Computed values

[DFT-PBEsol] monoclinic AgZn₂AlSe₃S in Cm: conduction-band effective mass = 0.12 m₀
[BEEF-vdW] MgCd3S3Se in Cm: conduction-band effective mass = 0.15 m₀
[hybrid DFT (HSE06)] trigonal RbZnAlBr₆ in P312: conduction-band effective mass = 0.37 m₀
[vdW-DF-C09] ScGaAl2N4 in Cm: conduction-band effective mass = 0.28 m₀
[DFT (r2SCAN)] LaTlS2 in R3m: conduction-band effective mass = 1.99 m₀
[LDA (VWN)] Pb2SiO4 in I4/mmm: conduction-band effective mass = 0.32 m₀
[hybrid DFT (HSE06)] monoclinic BeCdHgZnS₄ in Pm: conduction-band effective mass = 0.20 m₀
[HSEsol] ZnHg3S3Te in Pmn21: conduction-band effective mass = 0.07 m₀
[DFT-PBEsol] trigonal NaLaSe₂ in P-3m1 (remark: doubtful): conduction-band effective mass = 0.96 m₀
[EV93] trigonal MgGeSnS₃ in P3m1 (remark: doubtful): conduction-band effective mass = 0.35 m₀
[DFT (LDA)] monoclinic CsRbSn₂O₃ in C2: conduction-band effective mass = 1.01 m₀
[DFT-PBEsol] rhombohedral Pb₂Hg₂Zn₃Te₇ in R3m: conduction-band effective mass = 0.58 m₀
[DFT-PBEsol] monoclinic CsNaK₄I₆ in C2/m: conduction-band effective mass = 0.32 m₀
[DFT (r2SCAN)] CdSiCl6 in R-3: conduction-band effective mass = 0.51 m₀
[DFT-PBEsol] orthorhombic AuCrO₂ in Cmcm: conduction-band effective mass = 0.96 m₀
[DFT-PBEsol] AlGe2Sb in I-42d (remark: doubtful: the gap is so narrow that the bands may be inverted): conduction-band effective mass = 0.13 m₀